DFT results

1. CuAu-I ordered In0.5Ga0.5As: B3LYP (remark: doubtful: the run may have ended in a false, metastable or unconverged electronic or spin state) calculated band gap 0.35 eV [lab value: In0.5Ga0.5As (alloy, F-43m): band gap 0.75 eV]
2. NaLaFeTaO6 (space group F-43m), at 9 GPa: PBEsol (remark: doubtful) total magnetic moment per atom 0.10 μB/atom
3. SrIn2 (space group P63/mmc), +2% uniaxial strain along [1-100]: PBE average strain perpendicular to the loading direction -0.505 %
4. BaTaNO2 (space group P4/mmm): SevenNet-l3i5 (machine-learned potential) formation energy -2.31 eV per atom
5. SrHfO3 (space group P4/mbm), -1.5% uniaxial strain along [110]: r2SCAN volume per atom 13.5 Å³ per atom
6. Cs2Co2Zn4O7 (space group P42/mnm): r2SCAN calculated band gap on the k-point mesh, which may exceed the true gap (0 if below 0.1 eV) 0.60 eV
7. ZrNbMo2Si4 (space group Pmmm): PBEsol volume per atom 15.3 Å³ per atom
8. Li2AgSn (space group F-43m): PBEsol (remark: without LO-TO splitting) highest Γ-point phonon frequency 346 cm^-1
9. SbVSe4 (space group P-6m2): PBE+D3(BJ) spin polarization near EF -21.94 %, highest spin moment of any atom 0.933 μB
10. TaTiS2Se2 (space group C2/m), +0.75% biaxial strain in the (100) plane: PBE+D3(BJ) lattice constant a 13.10 Å, lattice constant b 3.425 Å, c 5.940 Å, ρ_calc 6.266 g/cc, mean NN distance 2.482 Å, shortest Ta–neighbor distance in the first coordination shell 2.467 Å
11. Ga2AlInAsBi3 (space group Cm), +2% uniaxial strain along [010]: PBEsol E(ε) − E(0) 1.852 meV atom⁻¹, applied uniaxial stress (σ > 0 for tension) 0.995 GPa
12. AlBN2 (space group P-6m2): r2SCAN calculated band gap 2.86 eV